DFT results

At the PET-OMat-S (machine-learned potential) level, the (001) surface of K2TlVSe4 (I-42m) (19.1 Å film) shows a specific surface energy of 0.14 J/m2.

According to PBEsol, the rhombohedral cesium tribromide(11$\bar{2}$0) surface (R$\bar{3}$m, No. 166) (film thickness 9.6 Å) has a specific surface energy of 0.08 J/m2.

According to r²SCAN, the monoclinic Sr$_{3}$Au$_{2}$Sn$_{2}$(001) surface (C2/m, No. 12) (film thickness 7.6 Å) has a specific surface energy of 0.72 J/m2.

At the WC level, the (10-10) surface of AuCoS2 (R-3m) (9.6 Å film) (remark: doubtful: it includes the strain energy of another functional's geometry) shows a specific surface energy of 1.37 J/m2.

According to PET-OMat-S (machine-learned potential), the monoclinic Pt$_{2}$Ni$_{8}$Ga(100) surface (C2/m, No. 12) (film thickness 12.3 Å) has a specific surface energy of 2.42 J/m2.

According to PBEsol, the tetragonal Sr$_{2}$Pd(100) surface (I4/mcm, No. 140) (film thickness 11.1 Å) has a specific surface energy of 0.38 J/m2.

According to PBEsol, the monoclinic aluminum oxide(001) surface (P2$_{1}$/c, No. 14) (film thickness 7.5 Å) has a specific surface energy of 1.35 J/m2. Experiment gives Al2O3 (phase not stated) a mean surface energy of 0.905 J/m² (face).

At the PET-OMat-S (machine-learned potential) level, the trigonal RhPd(11$\bar{2}$0) surface (P3m1, No. 156) (film thickness 5.4 Å) shows a specific surface energy of 1.90 J/m2.

According to SevenNet-0 (machine-learned potential), the orthorhombic Hg$_{2}$SeTe(110) surface (Pmn2$_{1}$, No. 31) (film thickness 12.0 Å) has a specific surface energy of 0.14 J/m2.

According to HSE06, the monoclinic Ir$_{2}$O$_{2}$F$_{3}$(110) surface (C2/c, No. 15) (film thickness 8.7 Å) (remark: doubtful: it includes the strain energy of another functional's geometry) has a specific surface energy of 1.68 J/m2.

At the r²SCAN level, the (010) surface of Ca4AuSnN2 (Amm2) (5.2 Å film) shows a specific surface energy of 1.17 J/m2.

At the EAM (force field) level, the tetragonal TiTaMo$_{2}$(110) surface (P4mm, No. 99) (film thickness 4.4 Å) shows a specific surface energy of 1.91 J/m2.

At the r²SCAN+rVV10 level, the rhombohedral LaFe$_{2}$Si(11$\bar{2}$0) surface (R$\bar{3}$m, No. 166) (film thickness 4.0 Å) shows a specific surface energy of 1.67 J/m2.

According to r²SCAN+SOC, the orthorhombic Cd$_{5}$S$_{2}$Te$_{3}$(100) surface (Imm2, No. 44) (film thickness 4.4 Å) (remark: doubtful: it includes the strain energy of another functional's geometry) has a specific surface energy of 0.26 J/m2.

At the HISS level, the tetragonal In$_{3}$Ga$_{2}$As$_{2}$Sb$_{3}$(100) surface (I$\bar{4}$m2, No. 119) (film thickness 4.4 Å) (remark: doubtful: it includes the strain energy of another functional's geometry) shows a specific surface energy of 0.44 J/m2.

At the PBEsol level, the orthorhombic RbInPo(001) surface (Cmcm, No. 63) (film thickness 13.8 Å) shows a specific surface energy of 0.30 J/m2.

According to PET-OMat-S (machine-learned potential), the tetragonal ScHf$_{4}$Rh$_{5}$(110) surface (P4/mmm, No. 123) (film thickness 4.6 Å) has a specific surface energy of 1.40 J/m2.

At the HSE06 level, the (100) surface of Ag3Cu (P4/nmm) (8.5 Å film) (remark: doubtful: it includes the strain energy of another functional's geometry) shows a specific surface energy of 1.01 J/m2.

According to r²SCAN, the tetragonal IrIn$_{2}$(101) surface (I4/mcm, No. 140) (film thickness 10.7 Å) has a specific surface energy of 0.82 J/m2.

According to r²SCAN, the hexagonal Y$_{3}$CuAl$_{5}$(10$\bar{1}$0) surface (P$\bar{6}$2m, No. 189) (film thickness 6.0 Å) has a specific surface energy of 1.44 J/m2.

At the r²SCAN level, the cubic TiRuIrAl(110) surface (F$\bar{4}$3m, No. 216) (film thickness 6.4 Å) shows a specific surface energy of 2.79 J/m2.

At the r²SCAN level, the monoclinic TaNb$_{2}$W$_{8}$(001) surface (C2/m, No. 12) (film thickness 6.9 Å) shows a specific surface energy of 3.67 J/m2.

At the PBEsol level, the (010) surface of AgCd2GaSe4 (Cm) (6.3 Å film) shows a specific surface energy of 0.29 J/m2.

At the SevenNet-0 (machine-learned potential) level, the hexagonal SrHOBr(11$\bar{2}$0) surface (P6$_{3}$mc, No. 186) (film thickness 6.2 Å) shows a specific surface energy of 0.36 J/m2.